Within MACE-MPA-0 (machine-learned potential), Ta₃Pd (space group Pm3̄n) is found to have a formation energy of -0.16 eV per atom.
KSeO4F (space group P-1) was studied in GGA-PBEsol, where its formation energy equals -0.91 eV per atom.